Task: estimate the r²SCAN result for TiVSi in P4/nmm.
Answer: cell volume per atom 14.4 A^3/atom

Task: estimate the rev-vdW-DF2 result for Al7P4Sb3 in R3m.
Answer: calculated band gap 0.30 eV